Simulation summary

- CuIn5 [P-3m1, no. 164]: DFT-HSE06 (remark: without LO-TO splitting) highest phonon wavenumber at q = 0 (without LO–TO splitting) 165 cm⁻¹
- In3Fe [P42/mnm, no. 136]: MACE-MPA-0 (machine-learned potential) (remark: without LO-TO splitting) highest phonon wavenumber at q = 0 (without LO–TO splitting) 205 cm⁻¹
- TaTlF6 [Fm-3m, no. 225]: DFT (LDA) (remark: without LO-TO splitting) highest phonon wavenumber at q = 0 (without LO–TO splitting) 698 cm⁻¹
- B1 ZrC, (110) plane strained biaxially by +3%: DFT (LDA) (remark: without LO-TO splitting) highest phonon wavenumber at q = 0 (without LO–TO splitting) 450 cm⁻¹ [experiment: unstrained ZrC (Fm-3m): zone-centre TO phonon 13 THz, or 434 cm⁻¹ (zone-centre optical mode, TO and LO not distinguished)]
- MgCN2 [R-3m, no. 166]: DFT-r2SCAN (remark: without LO-TO splitting) highest phonon wavenumber at q = 0 (without LO–TO splitting) 2176 cm⁻¹
- Cd2SnO4 [Pbam], +2.4% shear strain between [001] and [010]: DFT-HSE06 (remark: without LO-TO splitting) highest phonon wavenumber at q = 0 (without LO–TO splitting) 625 cm⁻¹
- Zr2MgIn [Cmmm]: DFT-PBEsol (remark: without LO-TO splitting) highest phonon wavenumber at q = 0 (without LO–TO splitting) 272 cm⁻¹
- Al5In2P3As4 [R3m, no. 160]: DFT-r2SCAN (remark: without LO-TO splitting) highest phonon wavenumber at q = 0 (without LO–TO splitting) 456 cm⁻¹